Ta-doped 2H-MoTe2 (P63/mmc) with 4.17% of Mo sites substituted (5.4×10²⁰ cm⁻³) (bulk layered material, ordered neutral dopants, lattice constants fixed at pristine r2SCAN+rVV10 values, SOC neglected) was studied in TASK on r²SCAN+rVV10 geometries (remark: the same calculation in HSE06 missed its lab check; the mass is rough, as the band is strongly mixed; the sampled k-points may miss some valleys), where its hole optical effective mass equals 1.29 m₀ and its ωp (unscreened) equals 0.759 eV.